First-principles data

With rVV10, we obtain for Pt2TaS6 (space group C2/m) (in the unit cell of Zr2TaS6) a DOS within ~0.2 eV of EF of 0.593 states/eV per atom.